When LiO4VZn in P4122 is calculated with HSE06, the calculated band gap Eg is 4.30 eV. When K2O2Zn in Ibam is calculated with an optimally tuned hybrid (PBE-based), the tuned amount of Fock exchange in the short range is 26.1 % and the spread Ω of the Wannier function used in the optimal tuning is 1.30 Å².